Calculated properties

Task: estimate the LAK on r2SCAN geometries result for an In atom (neighbours O at 2.07, 2.10, 2.11, 2.19 and 2.61 Å; H at 2.21 Å; nearest metal Ga at 3.21 Å; 2.21 Å from the defect) at interstitial H (charge 0; as H on metal; nearest metals Zn at 1.7 Å, In at 2.2 Å, Ga at 2.7 Å, Ga at 3.1 Å and Ga at 3.2 Å) in InGaZnO₄ in the amorphous state (remark: a learned potential made the glass; the structure isn't a minimum in HSE06; the isotropic part lacks core polarization; this form is never the stable one in HSE06).
Answer: A_iso(¹¹⁵In) -119 MHz, smallest-magnitude eigenvalue of the In-115 hyperfine matrix -95.0 MHz, ¹¹⁵In hyperfine coupling tensor principal component (intermediate in magnitude) -128 MHz and principal ¹¹⁵In hyperfine coupling constant of greatest magnitude -133 MHz